Ir2Ti6GaSr7O24 (P1) | DFT-r2SCAN | largest atomic moment 0.28 μB | magnetisation 0.00 T | lead of parallel spins over the best other order -15 meV per magnetic atom
Ni2O5P (Pnma) | DFT-r2SCAN (remark: the magnetic order is undecided) | largest atomic moment 1.70 μB | magnetisation 0.14 T | size of the spin polarisation at Fermi level 94 % | lead of parallel spins over the best other order -2 meV per magnetic atom
copper aluminate spinel | DFT-r2SCAN (remark: the magnetic order is undecided) | largest atomic moment 0.68 μB | magnetisation 0.00 T
RhAg7K24F48 (P-1) | DFT-r2SCAN (remark: the magnetic order is undecided) | largest atomic moment 0.95 μB | magnetisation 0.09 T | lead of parallel spins over the best other order 0.0 meV per magnetic atom